Computed values

PBEsol ΔSCF on r2SCAN+rVV10 geometries predicts that a surface Hf atom (bonded to 6 O, and to Cl of the adsorbate; 1.6 Å below the adsorbate-free surface's top heavy atom; one of 2 alike) beside intact adsorbed NbCl5 on hydroxylated monoclinic HfO2(-111), with 2.3 terminal OH and 2.3 bridging OH per nm² (coverage 0.76 per nm²) (remark: its lab check passed, but had no case like this; its calibration, in a metal, may not carry over; a bond of the surface opens; less sure for a transition metal in a compound) has an E_B(Hf 4f7/2) (adsorbate-free surface E_vac = 0, calibrated to one experimental line) of 21.13 eV.